At the GGA-PBEsol level, monoclinic Ag2SiS3 in P21/c, no. 14 (+3% biaxial strain in the (001) plane, other dimensions held) shows a theoretical VBM–CBM gap of 1.34 eV.

At the r²SCAN level, tetragonal MnFe4Pd2Ni in P4/mmm, no. 123 shows a theoretical VBM–CBM gap of 0.00 eV.

According to r²SCAN+rVV10, orthorhombic BaPbPCl in Pmm2, no. 25 has a theoretical VBM–CBM gap of 0.00 eV.

According to LDA, Hg3GeO4 in P1 has a theoretical VBM–CBM gap of 1.72 eV.

According to HSE06+D3(BJ), triclinic C16H14IN3O2 in P1, no. 1 has a theoretical VBM–CBM gap of 3.95 eV.

According to PBE0-1/3, MgHg3S2Se2 in R3m has a theoretical VBM–CBM gap of 1.66 eV.

According to LDA, cubic Sc3Tl in Pm-3m, no. 221 has a theoretical VBM–CBM gap of 0.00 eV.

At the GGA-PBEsol level, monoclinic MgAg2MnO4 in P2/m, no. 10 (-2.25% biaxial strain in the (001) plane) (remark: doubtful: the gap is so narrow that the bands may be crossed or inverted) shows a theoretical VBM–CBM gap of 0.10 eV.

According to rVV10, CO2 in Pbcn (at 8 GPa) has a theoretical VBM–CBM gap of 6.61 eV.

At the HSEsol level, LaAgSeSO8 in P3m1 (+2.4% biaxial strain in the (0001) plane) shows a theoretical VBM–CBM gap of 4.72 eV.

According to evGW0@r²SCAN, tetragonal ZrGeO4 in P4/nbm, no. 125 (+2% biaxial strain in the (001) plane) has a theoretical VBM–CBM gap of 5.33 eV.

At the SCAN level, Ti3AlN in Pm-3m (+3.6% uniaxial strain along [001], other dimensions held) shows a theoretical VBM–CBM gap of 0.00 eV.

At the HSE06+D3 level, orthorhombic HfBr2Cl in Amm2, no. 38 shows a theoretical VBM–CBM gap of 0.93 eV.

At the GGA-PBEsol level, rhombohedral Mg2ScN in R-3m, no. 166 (on the lattice of Mg2InN) shows a theoretical VBM–CBM gap of 0.00 eV.

At the AM05 level, tetragonal Rb2CoF4 in I4/mmm, no. 139 (spins ferromagnetic) shows a theoretical VBM–CBM gap of 0.00 eV.

At the HSE level, hexagonal Mg2CdBN3 in P63/mmc, no. 194 (on the lattice of Mg2ZnBN3) shows a theoretical VBM–CBM gap of 0.50 eV.